DFT results

When a single Ti adatom on bare CoSi2(111), ending in a Si-Co-Si trilayer is calculated with r2SCAN+rVV10, the d_min(adatom–Si) at the lowest-energy adsorption site is 2.47 angstrom, the perpendicular height over the clean surface's highest atom, in the most favorable site is 0.90 angstrom, the q_Bader at the most stable adsorption site is 1.31 e and the unsigned Hirshfeld spin moment of the adatom in its ground-state adsorption site is 0.00 μ_B.

When a single W adatom on Si(111), with one F on each top Si atom is calculated with r2SCAN+rVV10 (remark: a lower site may have been missed; the adatom is metastable, as it's lower once it enters or rearranges the surface; an idealized termination), the d_min(adatom–Si) at the lowest-energy adsorption site is 2.36 angstrom, the perpendicular height over the clean surface's highest atom, in the most favorable site is -1.11 angstrom, the q_Bader at the most stable adsorption site is 0.16 e and the unsigned Hirshfeld spin moment of the adatom in its ground-state adsorption site is 0.00 μ_B.